Computed values

compound; symmetry; system; theory; remark; result
a-In–Ga–Zn–O with cation ratio In:Ga:Zn = 2:1:2; -; "In atom (bonded to 6 O; 3.71 Å from the defect) at an O vacancy holding one H (charge +1; as H on metal; the missing O was bonded to 2 In and 2 Zn; nearest metals In at 2.1 Å, In at 2.3 Å, Zn at 2.5 Å, Zn at 3.1 Å and In at 3.7 Å)"; HSE06 on r2SCAN geometries; "such values missed their lab check, which had only other elements; a learned potential made the glass"; nuclear quadrupole interaction constant C_Q(¹¹⁵In) -375 MHz
Cu₂O(100) with 5.6 bridging OH/nm² (model of native copper oxide); -; reaction O-H* + HfCp(OMe)3 → O-Hf(C5H5)(OMe)2* + MeOH (HfCp(OMe)3 = (cyclopentadienyl)trimethoxohafnium), 1.43 nm² periodic slab model; optB88-vdW//r2SCAN+rVV10; not checked against measurements; "ΔE_rxn (separated reactants → adsorbed products) -1.56 eV; reaction energy to the fully separated products, referenced to the separated reactants -0.98 eV; byproduct desorption energy, E_des 0.58 eV"
Ge–Si bond cleavage in GeF₃-SiH₃ (a cluster model of SiGe) by HF in aqueous solution; -; with 3 extra explicit water molecules and 1 M etchant, via an associative route other than the lowest route identified; LC-ωPBE-D3(BJ)/SMD//B3LYP-D4; "this method missed its lab check; ωB97M-V's barriers for Ge and SiGe are far above those from measured etch rates"; activation free energy at 25 °C (largest rise from the reactants or any earlier minimum) 185.3 kJ/mol
dried amorphous SiO2, with strained, exposed Si and 1.4 free OH per nm²; -; "Cl atom (in Cl5Ta; bonded to Ta; Cl-Ta 2.26 Å) of reacted TaCl5 (inserted into a surface Si-O bond), coverage 0.69 per nm²"; r2SCAN ΔSCF on r2SCAN+rVV10 geometries; "its lab check passed, but had no case like this; one small patch, and a learned potential made the glass; the surface is metastable, as it has a lower form; other products may be lower"; Cl 2p3/2 core-electron binding energy (CEBE) from the adsorbate-free substrate's vacuum level on a scale anchored to one measured line 205.29 eV
Si(100)-(2×1), with one H on each dimer atom; -; band of the bend of SiH bonded to three Si (10 modes per cell) at the reacting site before the step Si-H* + MoCl5 → Si-MoCl4* + HCl, 1.2 nm² cell; r2SCAN+rVV10; -; "ν̃_harm of the band's lowest-wavenumber component 598 cm-1; position of the band's highest-lying mode in the harmonic approximation 638 cm-1"
amorphous Al2O3 with 7.2 OH per nm²; -; "tetrakis(dimethylamido)hafnium adsorbed on a full inhibitor layer of butylphosphonic acid (bound by BuPO3H2 + OH* → PC4H10O3* + H2O; 5.4 per nm²), less one molecule per cell,, 1.11 nm² cell, gas at 10 Pa"; transition-state theory on rev-vdW-DF2//r2SCAN+rVV10; "not checked against measurements; one patch of a glass that a learned potential made; the reference layer relaxed to a lower form; the slab has a lower form; with estimated vibrations"; base-10 logarithm of the equilibrium fractional coverage of the intact adsorbate at 250 °C, without reactions -8.5
gas-phase dissociation WF5(OtBu)⁺ → WF5 + OtBu⁺ (rearranged); -; -; ωB97M-V//ωB97X-D3(BJ); "not checked against measurements; the ion is at best metastable"; dissociation energy (T = 0 K) -0.63 eV
monoclinic (P21/c) Hf0.5Zr0.5O2 with La on 6.25% of the cation sites and compensating vacancies on 1.56% of the O sites; -; clamped to the polar phase's (111) plane at -3% biaxial strain, in its own lowest orientation, one quasi-random Hf15Zr15La2O63 cell; r2SCAN+rVV10; -; "unit-cell volume per cation site 34.24 Å³; mean of the two in-plane normal stresses (positive in tension) -6.5 GPa"
precursor complex in the gas-phase ligand metathesis of ScCl₃ with AlH(CH₃)₂ giving ScHCl₂ and Al(CH₃)₂Cl; -; multiplicity = 1; ωB97X-D3(BJ); -; "Al–Cl separation for the bond created by the reaction 2.34 Å; Mayer bond order for the aluminum–chlorine bond established in the course of the reaction 0.53"
HfCl₃(OAc)⁻(g) → HfCl₃(g) + OAc⁻(g); -; -; ωB97M-V//ωB97X-D3(BJ); not checked against measurements; dissociation energy (T = 0 K) 3.41 eV
bixbyite indium(III) oxide; -; Cr dopant on an In site, 6-coordinate In site, mean In–O bond length 2.19 Å, spin-only moments 1 μB (charge +2) and 2 μB (charge +1); DD-r2SCAN; "from an extrapolated curve; such barriers missed their lab check, and real ones can be far lower"; Marcus barrier for electron capture in charge state +2 0.49 eV
the reaction MoONCl3* + H* → MoONCl2* + HCl* on Mo/N-terminated β-Mo2N(001); -; -; r2SCAN+rVV10//rev-vdW-DF2; "the same calculation in rev-vdW-DF2 missed its lab check; the saddle is mainly another motion than the bond's breaking"; E_a relative to separately adsorbed reactants 2.30 eV
InGaZnO4; P2/m; Ga on Zn's site next to a vacancy of Zn, Ga and Zn ordered in rows, charge 0, spin 1/2, about Cs symmetry, nucleus: O with 1 Zn at 2.02 Å and 3 In at 2.15 to 2.19 Å, 2.71 Å from the atom with the most spin; HSE06 hybrid DFT; "this charge is never the stable one; the sign means little, as η is near 1"; "eQV_zz/h at the ¹⁷O nucleus 1.01 MHz; quadrupolar asymmetry parameter η_Q 0.92"
gaseous AlClBr2; -; name: dibromochloroaluminium; r2SCAN-D4//ωB97X-D3(BJ); -; adiabatic ionization energy 10.33 eV
beta-silicon nitride; -; Sb dopant on a Si site, total magnetization (μB): 1 for q = 0, 0 for q = -1, metastable minimum for q = 0; r2SCAN meta-GGA; "it has rearranged away from the named sites; one charge is never the lowest (negative U); from an extrapolated curve; such barriers missed their lab check, and real ones can be far lower"; hole capture barrier E_b (classical, CCD, initial charge state q = -1) 0.08 eV
one W atom replacing In in the vicinity of the bixbyite-type In₂O₃(001)/amorphous Al₂O₃ interface; -; 6.6 Å away from interface 1, within the bixbyite In₂O₃; TASK; "one site in one model; the same calculation in HSE06 missed its lab check"; thermodynamic charge transition level ε(+3/+2) above the valence-band maximum of bixbyite In₂O₃ 2.12 eV